Calculated properties

1. (101) surface of ZnF2, reaction Zn* + F* + HCl(g) → ZnCl* + HF(g) at a top Zn atom (originally bonded to 5 F), A = 1.32 nm² per surface cell: ωB97M-V//r2SCAN+rVV10 (remark: not checked against measurements) reaction energy of the ligand's uptake -0.39 eV